Computed values

Compound & System & Theory & Remark & Occupied defect-state KS energy minus CBM energy, charge 0 [eV] \\
\hline
oxygen vacancy in amorphous indium–gallium–magnesium oxide (In:Ga:Mg atomic ratio 1:1:1) & mean over sites & HSE06 (relaxed in HSE06) & a learned potential made the glass; probably too shallow; leaves out levels buried in the valence band, so may be too shallow & -1.74 \\
oxygen vacancy in amorphous aluminum–tin–zinc oxide (Al:Sn:Zn atomic ratio 1:2:4) & mean over sites & r²SCAN & a learned potential made the glass; probably too shallow; leaves out levels buried in the valence band, so may be too shallow & -0.83 \\